DFT results

RPBE on rescaled r2SCAN geometries gives an isolated 1.79 nm thick (100) slab of cubic NiSi2 (No. 225) (conduction along [011] at 300 K, 13 layers of atoms, each face ending in silicon) (remark: not checked against measurements) a ballistic conductance per width of 16.1 G₀/nm, a ballistic conductance per cross-sectional area of 0.682 ×10¹⁵ S/m², a ratio to the bulk's ballistic conductance per area of 1.14 and a ratio to the bulk's conductivity (at the same constant relaxation time) of 1.11.
DFT-r2SCAN predicts that an isolated 0.69 nm thick (100) slab of tetragonal NbAs (No. 109) (thickness 4 ML, temperature 300 K, current direction [010]) (remark: not checked against measurements; a slightly lower magnetic state may exist) has a ballistic conductance per width of 3.76 G₀/nm, a ballistic conductance per cross-sectional area of 0.420 ×10¹⁵ S/m², a ratio to the bulk's ballistic conductance per area of 8.33 and a ratio to the bulk's conductivity (at the same constant relaxation time) of 3.49.
DFT-r2SCAN predicts that a free-standing 0.67 nm thick (110) film of Rh (Fm-3m) (5 atomic layers, with 9.8 H atoms/nm² adsorbed in an ordered layer on the top face, 300 K, current along [1-10]) (remark: not checked against measurements; magnetic here, unlike the bulk, perhaps spuriously; functionals differ widely on its moments) has a ballistic conductance per width (Fermi level shifted by -0.2 eV) of 13.2 G₀/nm, a ballistic conductance per width (Fermi level shifted by -0.1 eV) of 13.0 G₀/nm, a ballistic conductance per width (Fermi level shifted by +0.1 eV) of 13.2 G₀/nm and a ballistic conductance per width (Fermi level shifted by +0.2 eV) of 13.7 G₀/nm.
DFT-r2SCAN gives an isolated 1.02 nm thick (100) slab of cubic ScAl3 (No. 221) (conduction along [010] at 300 K, 5 layers of atoms, each face ending in aluminum) (remark: not checked against measurements) a ballistic conductance per width (Fermi level shifted by -0.2 eV) of 6.38 G₀/nm, a ballistic conductance per width (Fermi level shifted by -0.1 eV) of 5.95 G₀/nm, a ballistic conductance per width (Fermi level shifted by +0.1 eV) of 8.10 G₀/nm and a ballistic conductance per width (Fermi level shifted by +0.2 eV) of 8.74 G₀/nm.
RPBE on rescaled r2SCAN geometries predicts that a free-standing 0.44 nm thick (110) film of Au (Fm-3m) (3 atomic layers, 300 K, current along [001]) (remark: not checked against measurements) has a ballistic conductance per width of 4.94 G₀/nm, a ballistic conductance per cross-sectional area of 0.860 ×10¹⁵ S/m², a ratio to the bulk's ballistic conductance per area of 1.03 and a ratio to the bulk's conductivity (at the same constant relaxation time) of 0.803.
PBEsol + non-self-consistent spin-orbit coupling on rescaled r2SCAN geometries predicts that a free-standing 1.17 nm thick (110) film of Ta (Im-3m) (5 atomic layers, with 6.5 O atoms/nm² adsorbed in an ordered layer on the top face, 300 K, current along [001]) (remark: not checked against measurements) has a ballistic conductance per width (Fermi level shifted by -0.2 eV) of 20.6 G₀/nm, a ballistic conductance per width (Fermi level shifted by -0.1 eV) of 21.0 G₀/nm, a ballistic conductance per width (Fermi level shifted by +0.1 eV) of 20.3 G₀/nm and a ballistic conductance per width (Fermi level shifted by +0.2 eV) of 18.7 G₀/nm.
RPBE on rescaled r2SCAN geometries gives a free-standing 1.78 nm thick (101) film of MoSi2 (I4/mmm) (18 atomic layers, both faces Si-terminated and cut 0.99 Å above the next Mo layer, 300 K, current along [010]) (remark: not checked against measurements) a ballistic conductance per width (Fermi level shifted by -0.2 eV) of 10.2 G₀/nm, a ballistic conductance per width (Fermi level shifted by -0.1 eV) of 8.91 G₀/nm, a ballistic conductance per width (Fermi level shifted by +0.1 eV) of 7.51 G₀/nm and a ballistic conductance per width (Fermi level shifted by +0.2 eV) of 6.42 G₀/nm.
PBEsol on rescaled r2SCAN geometries predicts that an isolated 0.68 nm thick (100) slab of cubic AlMo3 (No. 223) (5 atomic planes, Al/Mo termination top and bottom, 300 K, I ∥ less conductive in-plane <100> axis) (remark: not checked against measurements; functionals differ widely on its moments) has a ballistic conductance per width of 5.88 G₀/nm, a ballistic conductance per cross-sectional area of 0.673 ×10¹⁵ S/m², a ratio to the bulk's ballistic conductance per area of 1.21 and a ratio to the bulk's conductivity (at the same constant relaxation time) of 1.01.
DFT-r2SCAN gives an isolated 4.97 nm thick (0001) slab of hexagonal Os (No. 194) (thickness 23 ML, temperature 300 K, current direction [11-20]) (remark: not checked against measurements) a ballistic conductance per width (Fermi level shifted by -0.2 eV) of 75.8 G₀/nm, a ballistic conductance per width (Fermi level shifted by -0.1 eV) of 75.8 G₀/nm, a ballistic conductance per width (Fermi level shifted by +0.1 eV) of 79.3 G₀/nm and a ballistic conductance per width (Fermi level shifted by +0.2 eV) of 79.3 G₀/nm.
DFT-r2SCAN gives an isolated 1.84 nm thick (111) slab of cubic CoSi2 (No. 225) (18 atomic layers thick, terminated on each side by Si 0.77 Å above the next Co plane before relaxation, current in the [10-1] direction at 300 K) (remark: not checked against measurements) a ballistic conductance per width of 19.4 G₀/nm, a ballistic conductance per cross-sectional area of 0.818 ×10¹⁵ S/m², a ratio to the bulk's ballistic conductance per area of 1.02 and a ratio to the bulk's conductivity (at the same constant relaxation time) of 0.776.
RPBE on rescaled r2SCAN geometries predicts that an isolated 1.38 nm thick (111) slab of cubic Al (No. 225) (thickness 6 ML, temperature 300 K, current direction [10-1]) (remark: not checked against measurements) has a ballistic conductance per width of 24.5 G₀/nm, a ballistic conductance per cross-sectional area of 1.35 ×10¹⁵ S/m², a ratio to the bulk's ballistic conductance per area of 0.934 and a ratio to the bulk's conductivity (at the same constant relaxation time) of 0.778.
DFT-r2SCAN predicts that an isolated 0.45 nm thick (110) slab of tetragonal WSi2 (No. 139) (thickness 2 ML, temperature 300 K, current direction [1-1-1]) (remark: not checked against measurements) has a ballistic conductance per width of 4.99 G₀/nm, a ballistic conductance per cross-sectional area of 0.851 ×10¹⁵ S/m², a ratio to the bulk's ballistic conductance per area of 5.58 and a ratio to the bulk's conductivity (at the same constant relaxation time) of 3.45.
PBEsol on rescaled r2SCAN geometries gives an isolated 3.11 nm thick (111) slab of cubic Ir (No. 225) (thickness: 14 atomic layers, top-side adsorbate: ordered O at 7.8 atoms/nm², temperature: 300 K, transport direction: [1-21]) (remark: not checked against measurements) a ballistic conductance per width (Fermi level shifted by -0.2 eV) of 59.0 G₀/nm, a ballistic conductance per width (Fermi level shifted by -0.1 eV) of 59.3 G₀/nm, a ballistic conductance per width (Fermi level shifted by +0.1 eV) of 58.2 G₀/nm and a ballistic conductance per width (Fermi level shifted by +0.2 eV) of 58.5 G₀/nm.
PBEsol + non-self-consistent spin-orbit coupling on rescaled r2SCAN geometries predicts that an isolated 1.04 nm thick (100) slab of cubic AlRh (No. 221) (conduction along [011] at 300 K, 7 layers of atoms, each face ending in aluminum) (remark: not checked against measurements; the relaxation wasn't fully converged; functionals differ widely on its moments; run without spin, though it may be magnetic) has a ballistic conductance per width (Fermi level shifted by -0.2 eV) of 6.25 G₀/nm, a ballistic conductance per width (Fermi level shifted by -0.1 eV) of 7.80 G₀/nm, a ballistic conductance per width (Fermi level shifted by +0.1 eV) of 11.9 G₀/nm and a ballistic conductance per width (Fermi level shifted by +0.2 eV) of 13.0 G₀/nm.
PBEsol on rescaled r2SCAN geometries predicts that an isolated 1.46 nm thick (100) slab of cubic AlPt (No. 198) (at 300 K, transport along the less conducting in-plane <100> axis, 12 atomic layers thick, two Al/Pt surfaces each cut 0.92 Å above the adjacent Al/Pt layer) (remark: not checked against measurements) has a ballistic conductance per width of 4.70 G₀/nm, a ballistic conductance per cross-sectional area of 0.250 ×10¹⁵ S/m², a ratio to the bulk's ballistic conductance per area of 1.20 and a ratio to the bulk's conductivity (at the same constant relaxation time) of 1.20.
RPBE on rescaled r2SCAN geometries predicts that an isolated 0.67 nm thick (110) slab of cubic Mo (No. 229) (thickness 3 ML, temperature 300 K, current direction [1-1-1]) (remark: not checked against measurements) has a ballistic conductance per width (Fermi level shifted by -0.2 eV) of 14.9 G₀/nm, a ballistic conductance per width (Fermi level shifted by -0.1 eV) of 14.0 G₀/nm, a ballistic conductance per width (Fermi level shifted by +0.1 eV) of 14.2 G₀/nm and a ballistic conductance per width (Fermi level shifted by +0.2 eV) of 14.3 G₀/nm.